## Ba<sub>4</sub>HfSnO<sub>8</sub> (Cmmm, no. 65)
DFT-PBEsol results
highest zone-centre vibration of the computed cell: 756.7 cm⁻¹
energy of mixing from Ba2SnO4 and Ba2HfO4 in the I4/mmm structure: -6.005 meV/atom
hole mass (harmonic mean over directions): 1.912 m_e
shear modulus (Hill average): 58.80 GPa
Young's modulus (Hill average): 150.9 GPa
Poisson's ratio (Hill average): 0.283

## Nb<sub>3</sub>Hg (Pm-3n, no. 223)
SevenNet-0 (machine-learned potential) results
lowest optical phonon at the zone centre (negative if imaginary): 83.50 cm⁻¹

## La<sub>6</sub>SbAs<sub>3</sub>Se<sub>2</sub> (C2, no. 5)
PET-OMAD-S (machine-learned potential) results
shear modulus (Hill average): 20.49 GPa
Young's modulus (Hill average): 55.64 GPa
Poisson's ratio (Hill average): 0.357
longitudinal speed of sound in a polycrystal: 3.827 km/s
transverse speed of sound in a polycrystal: 1.802 km/s
elastic Debye temperature: 195.8 K

## Ga<sub>2</sub>Al<sub>4</sub>P<sub>3</sub>Sb<sub>3</sub> (P-4m2, no. 115)
AM05 results
mean electron effective mass: 0.13 m_e